## amorphous In-Ga-Zn oxide (In:Ga:Zn = 1:4:1), Ga atom (with a share of the trapped electrons; neighbours O at 1.85, 1.87 and 1.92 Å; nearest metal In at 2.67 Å; 1.46 Å from the defect) at an O vacancy holding one H (charge -1; as H on metal; the missing O was bonded to 1 In, 1 Ga and 1 Zn; nearest metals Ga at 1.5 Å, In at 1.8 Å, Zn at 2.3 Å, In at 3.4 Å and Ga at 3.6 Å)
HSE06 ΔSCF on r2SCAN geometries results
remark: not checked against measurements; a learned potential made the glass; metals trap two of the electrons, and in HSE06 such forms are almost never as stable as charge +1; without the cell's charged background, about 0.2 eV higher per unit of positive charge
ΔEB(Ga 2p) with respect to the pristine-film Ga average: -0.85 eV

## amorphous In-Ga oxide (In:Ga = 1:2), Ga atom (with a share of the trapped electrons; neighbours O at 1.86, 1.89 and 1.91 Å; nearest metal Ga at 2.67 Å; 1.63 Å from the defect) at an O vacancy (charge 0; the missing O was bonded to 3 Ga; nearest metals Ga at 1.6 Å, Ga at 1.7 Å, Ga at 2.3 Å, Ga at 2.9 Å and Ga at 3.1 Å)
r2SCAN ΔSCF results
remark: not checked against measurements; a learned potential made the glass
ΔEB(Ga 2p) with respect to the pristine-film Ga average: -0.33 eV

## MgO (No. 225), Ga-Ga pair (Ga_Mg–Ga_Mg), charge 0, atom: Ga with 6 O at 2.00 to 2.09 Å, part of the defect
r2SCAN ΔSCF results
remark: such values missed their lab check, which had only other elements
Ga 2p core-level shift with respect to Ga_Mg in the +1 charge state: -0.60 eV
Ga 2p BE shift due to initial-state effects, relative to the Ga-on-Mg defect at q = +1: -0.39 eV
final-state contribution to the Ga 2p core-level shift relative to Ga on the Mg site in charge state +1: -0.21 eV

## amorphous phase of In-Ga-Zn-O with 1:3:2 cation stoichiometry, Ga atom (with a share of the trapped electrons; neighbours O at 1.86, 1.87 and 1.92 Å; nearest metal Zn at 2.62 Å; 1.54 Å from the defect) at an O vacancy (charge 0; the missing O was bonded to 2 Ga and 1 Zn; nearest metals Ga at 1.5 Å, Ga at 1.5 Å, Zn at 2.0 Å, Ga at 2.9 Å and Zn at 3.5 Å)
LAK ΔSCF on r2SCAN geometries results
remark: not checked against measurements; a learned potential made the glass
ΔEB(Ga 2p) with respect to the pristine-film Ga average: 0.07 eV

## amorphous In-Ga-O with In:Ga = 3:1, Ga atom (neighbours O at 1.89, 1.91, 1.94 and 2.05 Å; H at 1.65 Å; nearest metal In at 3.15 Å; 1.65 Å from the defect) at an O vacancy holding two H (charge 0; as two H on metals; the missing O was bonded to 3 In and 1 Ga; nearest metals Ga at 2.1 Å, In at 2.2 Å, In at 2.2 Å, In at 2.3 Å and In at 3.6 Å)
r2SCAN ΔSCF results
remark: not checked against measurements; a learned potential made the glass
ΔEB(Ga 2p) with respect to the pristine-film Ga average: 0.04 eV

## zinc-blende GaAs, substitutional Se on the As site, charge +1, atom: Ga with 3 As at 2.43 Å and 1 Se at 2.56 Å, 2.6 Å from the defect
PBEsol ΔSCF on r2SCAN geometries results
remark: such values missed their lab check, which had only other elements; one k-point can split like atoms by about 0.3 eV
Ga 2p core-electron binding energy shift (ΔCEBE) relative to the pristine lattice: 0.51 eV

## am-InGaZnO4, Ga atom (neighbours O at 1.90, 1.90, 1.94 and 2.03 Å; H at 1.66 Å; nearest metal Ga at 2.82 Å; 1.66 Å from the defect) at an O vacancy holding one H (charge -1; as H on metal; the missing O was bonded to 2 Ga and 1 Zn; nearest metals Ga at 1.4 Å, Zn at 1.9 Å, Ga at 2.3 Å, Ga at 3.0 Å and Zn at 3.4 Å)
r2SCAN ΔSCF results
remark: not checked against measurements; a learned potential made the glass; it may ionize in a larger cell; metals trap two of the electrons, and in HSE06 such forms are almost never as stable as charge +1; without the cell's charged background, about 0.2 eV higher per unit of positive charge
ΔEB(Ga 2p) with respect to the pristine-film Ga average: -0.20 eV

## amorphous In-Ga-Zn oxide (In:Ga:Zn = 1:2:1), Ga atom (with a share of the trapped electrons; neighbours O at 1.94, 2.01 and 2.07 Å; nearest metal Zn at 2.46 Å; 1.85 Å from the defect) at an O vacancy holding one H (charge -1; as H on metal; the missing O was bonded to 1 In, 1 Ga and 1 Zn; nearest metals Zn at 1.7 Å, Ga at 1.9 Å, In at 2.6 Å, Ga at 3.0 Å and Ga at 3.4 Å)
LAK ΔSCF on r2SCAN geometries results
remark: not checked against measurements; a learned potential made the glass; it may ionize in a larger cell; metals trap two of the electrons, and in HSE06 such forms are almost never as stable as charge +1; without the cell's charged background, about 0.2 eV higher per unit of positive charge
ΔEB(Ga 2p) with respect to the pristine-film Ga average: -0.70 eV

## amorphous In-Ga-O with In:Ga = 1:1, Ga atom (with a share of the trapped electrons; neighbours O at 1.89, 1.89, 2.02 and 2.16 Å; nearest metal In at 2.72 Å; 1.71 Å from the defect) at an O vacancy holding one H (charge -1; as H on metal; the missing O was bonded to 1 In and 3 Ga; nearest metals In at 1.5 Å, Ga at 1.7 Å, Ga at 2.1 Å, Ga at 2.7 Å and Ga at 3.0 Å)
HSE06 ΔSCF on r2SCAN geometries results
remark: not checked against measurements; a learned potential made the glass; metals trap two of the electrons, and in HSE06 such forms are almost never as stable as charge +1; includes a lasting rearrangement of the glass; without the cell's charged background, about 0.2 eV higher per unit of positive charge
ΔEB(Ga 2p) with respect to the pristine-film Ga average: -0.49 eV

## amorphous Al2O3 on (-201) β-Ga2O3, Ga atom (bonded to 4 O at 1.82 to 1.89 Å; 3.3 Å from the defect's centre; 0.5 Å into the amorphous Al2O3 from the interface) at an O vacancy with added 2 H (charge +4; 2.5 Å into the β-Ga2O3 from the interface) in a stack
HSE06 ΔSCF results
remark: atoms' shifts narrowly missed their lab check; one small model of the interface; the glass has partly ordered; includes a wider rearrangement of the stack; atoms move off their sites; the passivant doesn't stay bonded at the defect; includes this model's interface dipole
core-level Ga 2p binding-energy shift relative to the mean line inside the β-Ga2O3 without the defect: 1.39 eV

## amorphous Ga-Zn oxide (Ga:Zn = 5:1), Ga atom (with a share of the trapped electrons; neighbours O at 1.85, 1.90, 1.98 and 2.34 Å; nearest metal Ga at 2.39 Å; 4.15 Å from the defect) at interstitial H (charge -1; as a hydroxyl; nearest metals Ga at 2.4 Å, Zn at 2.5 Å, Zn at 2.5 Å, Ga at 2.6 Å and Ga at 2.7 Å)
LAK ΔSCF on r2SCAN geometries results
remark: not checked against measurements; a learned potential made the glass; metals trap two of the electrons; includes a lasting rearrangement of the glass; without the cell's charged background, about 0.2 eV higher per unit of positive charge
ΔEB(Ga 2p) with respect to the pristine-film Ga average: -0.48 eV

## amorphous phase of In-Ga-Zn-O with 10:1:1 cation stoichiometry, metal with a share of the trapped electrons at an O vacancy (charge 0)
LAK ΔSCF on r2SCAN geometries results
remark: not checked against measurements; a learned potential made the glass; some sites may ionize in a larger cell; some sites aren't minima in HSE06; some sites include a lasting rearrangement of the glass
average Ga 2p binding energy shift for 7 sites occupied by Ga, with respect to the Ga average in the defect-free film: -0.43 eV
Ga 2p XPS binding-energy shift from the element's average in the defect-free film (lowest of 7 sites occupied by Ga): -0.85 eV
highest Ga 2p core-level shift among 7 Ga sites, relative to the mean Ga 2p binding energy of the defect-free film: 0.14 eV
1σ spread of the Ga 2p core-level binding-energy shift over 7 sites where that atom is Ga: 0.39 eV

## non-crystalline SiO2 layer over a non-crystalline InGaZnO4 underlayer, Ga atom (bonded to 4 O at 1.81 to 1.90 Å; 4.0 Å from the defect's centre; 3.0 Å into the amorphous InGaZnO4 from the interface) at an O vacancy with added H (charge +3; 3.0 Å into the amorphous InGaZnO4 from the interface) in a stack
HSE06 ΔSCF results
remark: atoms' shifts narrowly missed their lab check; one small model of the interface; includes a wider rearrangement of the stack; an unsure alignment; atoms move off their sites; the passivant doesn't stay bonded at the defect
EB − ⟨EB⟩ for Ga 2p (average taken inside the amorphous InGaZnO4 without the defect): 0.00 eV

## amorphous SiO2 on (-201) β-Ga2O3, Ga atom (bonded to 4 O at 1.78 to 2.08 Å; 4.5 Å from the defect's centre; 1.2 Å into the β-Ga2O3 from the interface) at interstitial H (charge +1; 0.3 Å into the β-Ga2O3 from the interface) in a stack
HSE06 ΔSCF results
remark: atoms' shifts narrowly missed their lab check; one small model of the interface; a lower structure may be missing
Ga 2p BE shift vs. the same atom without the defect: 0.45 eV

## amorphous In-Ga-O with In:Ga = 1:5, Ga atom (with a share of the trapped electrons; neighbours O at 1.87, 1.91 and 1.96 Å; nearest metal Ga at 2.66 Å; 1.73 Å from the defect) at an O vacancy (charge 0; the missing O was bonded to 1 In and 2 Ga; nearest metals Ga at 1.5 Å, Ga at 1.7 Å, In at 2.2 Å, Ga at 3.5 Å and Ga at 3.6 Å)
LAK ΔSCF on r2SCAN geometries results
remark: not checked against measurements; a learned potential made the glass
ΔEB(Ga 2p) with respect to the pristine-film Ga average: -0.39 eV

## amorphous Ga-Zn-O with Ga:Zn = 1:1, Ga atom (with a share of the trapped electrons; neighbours O at 1.82 and 1.89 Å; nearest metal Ga at 2.43 Å; 1.2 Å from the defect) at an O vacancy (charge 0; the missing O was bonded to 2 Ga and 1 Zn; nearest metals Ga at 1.2 Å, Ga at 1.7 Å, Zn at 2.7 Å, Ga at 3.1 Å and Zn at 3.3 Å)
r2SCAN ΔSCF results
remark: not checked against measurements; a learned potential made the glass
ΔEB(Ga 2p) with respect to the pristine-film Ga average: 0.14 eV

## amorphous Ga-Zn oxide (Ga:Zn = 1:5), Ga atom (with a share of the trapped electrons; neighbours O at 1.87, 1.87 and 1.89 Å; nearest metal Ga at 2.50 Å; 1.58 Å from the defect) at an O vacancy with one H 2.3 Å away (charge -1; as H on metal; the missing O was bonded to 2 Ga and 1 Zn; the metals nearest to the vacant site are Ga at 1.6 Å, Ga at 1.8 Å, Zn at 2.5 Å, Zn at 2.9 Å and Zn at 3.3 Å)
HSE06 ΔSCF on r2SCAN geometries results
remark: not checked against measurements; a learned potential made the glass; metals trap two of the electrons, and in HSE06 such forms are almost never as stable as charge +1; without the cell's charged background, about 0.2 eV higher per unit of positive charge
ΔEB(Ga 2p) with respect to the pristine-film Ga average: -0.58 eV

## amorphous In-Ga-O with In:Ga = 2:1, Ga atom (neighbours O at 1.87, 1.91, 1.96 and 2.24 Å; H at 1.64 Å; nearest metal Ga at 2.81 Å; 1.64 Å from the defect) at an O vacancy holding one H (charge +1; as H on metal; the missing O was bonded to 2 In and 2 Ga; nearest metals Ga at 1.8 Å, In at 2.2 Å, Ga at 2.3 Å, In at 2.4 Å and Ga at 3.4 Å)
HSE06 ΔSCF on r2SCAN geometries results
remark: not checked against measurements; a learned potential made the glass; the structure isn't a minimum in HSE06; without the cell's charged background, about 0.2 eV higher per unit of positive charge
ΔEB(Ga 2p) with respect to the pristine-film Ga average: 0.13 eV

## zinc-blende GaP, substitutional Ru on the Ga site, charge +1, atom: Ga with 4 P at 2.35 to 2.41 Å, 3.8 Å from the defect
HSE06 ΔSCF on r2SCAN geometries results
remark: such values missed their lab check, which had only other elements; one k-point can split like atoms by about 0.3 eV
Ga 2p core-electron binding energy shift (ΔCEBE) relative to the pristine lattice: 0.24 eV

## amorphous Ga-Zn oxide (Ga:Zn = 1:2), Ga atom (neighbours O at 1.80, 1.84, 1.85 and 1.85 Å; nearest metal Ga at 3.09 Å), defect-free, quenched sample 7
LAK ΔSCF on r2SCAN geometries results
remark: not checked against measurements; a learned potential made the glass
ΔEB(Ga 2p) with respect to the pristine-film Ga average: -0.10 eV

## pseudomorphic Al0.25Ga0.75N layer on a GaN(0001) substrate, Ga atom (bonded to 4 N at 1.94 to 1.96 Å; 3.4 Å from the defect's centre; 1.6 Å into the GaN from the interface at the N face (000-1) of GaN) at interstitial H (charge +1; 2.8 Å into the GaN from the interface at the N face (000-1) of GaN) in a stack
PBEsol ΔSCF on HSE06 geometries results
remark: atoms' shifts narrowly missed their lab check; one small model of the interface; the alloy is an ordered stand-in
Ga 2p BE shift vs. the same atom without the defect: 0.33 eV
initial-state part of the defect-induced Ga 2p BE shift (same atom, with vs. without the defect): 0.32 eV
core-hole screening contribution to the Ga 2p shift with respect to the same atom in the absence of the defect: 0.01 eV

## am-Ga2O3, Ga atom (with a share of the trapped electrons; neighbours O at 1.88, 1.92 and 1.93 Å; nearest metal Ga at 2.78 Å; 1.42 Å from the defect) at an O vacancy (charge 0; the missing O was bonded to 3 Ga; nearest metals Ga at 1.4 Å, Ga at 1.7 Å, Ga at 2.5 Å, Ga at 3.3 Å and Ga at 3.4 Å)
HSE06 ΔSCF on r2SCAN geometries results
remark: not checked against measurements; a learned potential made the glass
ΔEB(Ga 2p) with respect to the pristine-film Ga average: -0.37 eV

## α-GaN, Zn-As pair (Zn_Ga–As_N), charge -1, atom: Ga with 3 N at 1.94 to 1.95 Å and 1 As at 2.24 Å, 2.2 Å from the defect
r2SCAN ΔSCF results
remark: such values missed their lab check, which had only other elements
Ga 2p core-electron binding energy shift (ΔCEBE) relative to the pristine lattice: -0.59 eV
Ga 2p BE shift due to initial-state effects, relative to the perfect lattice: -0.33 eV
screening contribution to the Ga 2p binding-energy shift with respect to the pristine crystal: -0.26 eV

## amorphous phase of In-Ga-Zn-O with 1:1:4 cation stoichiometry, Ga atom (with a share of the trapped electrons; neighbours O at 1.81, 1.84 and 1.87 Å; nearest metal In at 2.65 Å; 2.96 Å from the defect) at interstitial H (charge -1; as a hydroxyl; nearest metals Zn at 2.5 Å, Zn at 2.7 Å, Zn at 2.8 Å, Zn at 2.8 Å and Ga at 3.0 Å)
HSE06 ΔSCF on r2SCAN geometries results
remark: not checked against measurements; a learned potential made the glass; metals trap two of the electrons, and in HSE06 such forms are almost never as stable as charge +1; without the cell's charged background, about 0.2 eV higher per unit of positive charge
ΔEB(Ga 2p) with respect to the pristine-film Ga average: 0.02 eV

## SiO2-covered GaN(1-100), Ga atom (bonded to 3 N at 1.86 to 1.88 Å; 0.0 Å from the defect's centre; 1.0 Å into the GaN from the interface) at a Ga dangling bond (backed by three N) (charge +1; 1.0 Å into the GaN from the interface) in a stack
HSE06 ΔSCF results
remark: atoms' shifts narrowly missed their lab check; one small model of the interface
Ga 2p BE shift vs. the same atom without the defect: 2.15 eV

## amorphous phase of In-Ga-Zn-O with 2:3:1 cation stoichiometry, Ga atom (neighbours O at 1.85, 1.87 and 1.88 Å; H at 1.55 Å; nearest metal Ga at 2.95 Å; 1.55 Å from the defect) at an O vacancy holding two H (charge 0; as two H on metals; the missing O was bonded to 1 In, 2 Ga and 1 Zn; nearest metals Ga at 2.0 Å, Ga at 2.2 Å, In at 2.3 Å, Zn at 2.8 Å and Ga at 3.4 Å)
LAK ΔSCF on r2SCAN geometries results
remark: not checked against measurements; a learned potential made the glass
ΔEB(Ga 2p) with respect to the pristine-film Ga average: -0.27 eV

## non-crystalline Al2O3 layer over a non-crystalline InGaZn4O7 underlayer, Ga atom (bonded to 3 O at 1.88 to 2.06 Å and 1 Zn at 2.38 Å; 1.7 Å from the defect's centre; 2.2 Å into the amorphous InGaZn4O7 from the interface) at an O vacancy (charge 0; 1.0 Å into the amorphous InGaZn4O7 from the interface) in a stack
r2SCAN ΔSCF on HSE06 geometries results
remark: atoms' shifts narrowly missed their lab check; one small model of the interface; includes a wider rearrangement of the stack; atoms move off their sites
Ga 2p BE shift vs. the same atom without the defect: -0.71 eV

## amorphous Ga-Zn oxide (Ga:Zn = 2:1), Ga atom (neighbours O at 1.93, 1.97, 1.98, 2.02 and 2.19 Å; H at 1.67 Å; nearest metal Ga at 2.81 Å; 1.67 Å from the defect) at interstitial H (charge -1; as H on metal; nearest metals Ga at 1.7 Å, Zn at 1.8 Å, Ga at 2.2 Å, Zn at 3.0 Å and Ga at 3.1 Å)
LAK ΔSCF on r2SCAN geometries results
remark: not checked against measurements; a learned potential made the glass; usually not the lowest form at this charge; without the cell's charged background, about 0.2 eV higher per unit of positive charge
ΔEB(Ga 2p) with respect to the pristine-film Ga average: -0.98 eV

## amorphous In-Ga-Zn oxide (In:Ga:Zn = 1:1:2), metal with a share of the trapped electrons at interstitial H (charge -1; with two electrons trapped on metals)
HSE06 ΔSCF on r2SCAN geometries results
remark: not checked against measurements; a learned potential made the glass; without the cell's charged background, about 0.2 eV higher per unit of positive charge; some sites may ionize in a larger cell; some sites aren't minima in HSE06; most sites include a lasting rearrangement of the glass; most sites are probably less stable than at charge +1
average Ga 2p binding energy shift for 8 sites occupied by Ga, with respect to the Ga average in the defect-free film: -0.64 eV
Ga 2p XPS binding-energy shift from the element's average in the defect-free film (lowest of 8 sites occupied by Ga): -0.81 eV
highest Ga 2p core-level shift among 8 Ga sites, relative to the mean Ga 2p binding energy of the defect-free film: -0.53 eV

## amorphous Al2O3 on amorphous InGaZnO4, Ga atom (bonded to 4 O at 1.82 to 1.87 Å; 1.8 Å from the defect's centre; 2.5 Å into the amorphous InGaZnO4 from the interface) at an O vacancy (charge +2; 3.9 Å into the amorphous InGaZnO4 from the interface) in a stack
r2SCAN ΔSCF on HSE06 geometries results
remark: atoms' shifts narrowly missed their lab check; one small model of the interface; includes a wider rearrangement of the stack; an unsure alignment
EB − ⟨EB⟩ for Ga 2p (average taken inside the amorphous InGaZnO4 without the defect): -0.08 eV

## amorphous In-Ga-Zn oxide (In:Ga:Zn = 4:1:1), Ga atom (neighbours O at 1.82, 1.86 and 1.86 Å; H at 1.65 Å; nearest metal In at 3.14 Å; 1.65 Å from the defect) at an O vacancy holding one H (charge +1; as H on metal; the missing O was bonded to 2 In, 1 Ga and 1 Zn; nearest metals Ga at 1.9 Å, In at 2.3 Å, Zn at 2.5 Å, In at 2.7 Å and In at 3.9 Å)
HSE06 ΔSCF on r2SCAN geometries results
remark: not checked against measurements; a learned potential made the glass; without the cell's charged background, about 0.2 eV higher per unit of positive charge
ΔEB(Ga 2p) with respect to the pristine-film Ga average: 0.29 eV

## Al2O3/Ga-terminated GaAs(001), Ga atom (bonded to 1 O at 2.08 Å and 2 As at 2.62 to 2.66 Å; 0.0 Å from the defect's centre; 0.1 Å into the GaAs from the interface) at a Ga dangling bond (backed by two As and one O) (charge -1; 0.1 Å into the GaAs from the interface) in a stack
PBEsol ΔSCF on HSE06 geometries results
remark: atoms' shifts narrowly missed their lab check; one small model of the interface
Ga 2p BE shift vs. the same atom without the defect: -0.92 eV
initial-state part of the defect-induced Ga 2p BE shift (same atom, with vs. without the defect): -0.98 eV
core-hole screening contribution to the Ga 2p shift with respect to the same atom in the absence of the defect: 0.06 eV